α-cristobalite SiO2(101) with 4.9 single silanols per nm², band of the Si-O stretch of OH bonded to Si (mixed with the bend of OH bonded to Si; motion of the slab's own bonds; 7 modes per cell) at the reacting site after the step O-MoOCl3* + NH3 → O-MoOCl2(NH2)* + HCl (earlier: MoOCl4 binds at O-H and loses Cl as HCl), 1.6 nm² cell
functional: r2SCAN+rVV10
remark: such values missed their lab check in r2SCAN+rVV10; the product may have lower forms
ω_harm (intensity-weighted mean): 910 cm⁻¹
harmonic freq. (deuterated, H → D): 915 cm⁻¹

molybdenum (Im3̄m), ordered alloy with niobium at a site fraction x = 1/16 on the molybdenum sublattice, neutral Mo15Nb cell of symmetry Pm-3m, in tension along [100], other stresses relaxed
functional: r²SCAN
volumetric strain at a tensile strain of 1%: 0.5 %
volumetric strain at a tensile strain of 2.5%: 1.2 %
volumetric strain at a tensile strain of 5%: 2.5 %
volumetric strain at a tensile strain of 7.5%: 3.7 %
volumetric strain at a tensile strain of 10%: 4.7 %
volumetric strain at a tensile strain of 12.5%: 5.4 %

zinc-blende SiGe (F-43m), Y on Si's site, an ordered alloy, charge 0, spin 1/2, about Cs symmetry, nucleus: Si with 4 Ge at 2.39 to 2.40 Å, 5.5 Å from the atom with the most spin, mean of 3 alike
functional: DD-PBE0 on HSE06 geometries
remark: sensitive to the k-mesh
site spin magnetisation (Voronoi-cell integration): 0.026 electrons

bulk CuCl crystal (F-43m), etch reaction CuCl(s) + en(g) → CuCl(en)(g) (en = ethylenediamine)
functional: ωB97M-V//r2SCAN+rVV10
remark: only r2SCAN+rVV10 has a lab check's verdict
overall ΔE per removed atom: 0.42 eV

Ge diffusion along the Σ5 (210)[001] symmetric tilt grain boundary in fcc Rh
functional: RPBE
remark: the same calculation in r2SCAN missed its lab check; may depend on the cell's width
Ge interstitial(cy) migration barrier along [12̄0]: 1.60 eV

lanthanum-doped HfO₂/SiO₂ on (001) silicon, Si atom (bonded to 3 O at 1.56 to 1.66 Å and 1 F at 1.66 Å; bonded to the added F; 0.6 Å into the amorphous HfO2 from the SiO2/HfO2 interface nearest the channel's upper face) at an O vacancy with added F (charge +1; at the SiO2/HfO2 interface nearest the channel's upper face) in a stack
functional: r2SCAN ΔSCF on HSE06 geometries
remark: atoms' shifts narrowly missed their lab check; one small model of the interface; a final state kept from drawing electrons into an empty level; the frozen core made Si's shifts 12% too large in test molecules
Si 2p binding energy shift with respect to the same atom without the defect: 1.43 eV

hafnium diboride (P6/mmm), Fe diffusing by the vacancy mechanism, on Hf's site, paired with a vacancy of Hf
functional: r²SCAN
net Bader charge of the Fe atom in the transition state: 0.53 e
magnetic moment of Fe at the transition state: 2.74 μ_B
relaxation volume ΔV_rel at the transition state: 0.0 Å^3
d_min(Fe-B) at the TS: 2.26 Å
d_min(Fe-Hf) at the TS: 2.57 Å

amorphous phase of In-Ga-Zn-O with 1:2:1 cation stoichiometry, Ga atom (bonded to 4 O at 1.82 to 1.92 Å) (the lower in coupling of 2 such), defect-free, quenched sample 6
functional: r²SCAN
remark: such values missed their lab check; a learned potential made the glass; the sign means little, as η is near 1
C_Q(⁷¹Ga): 11.5 MHz
ηQ: 0.98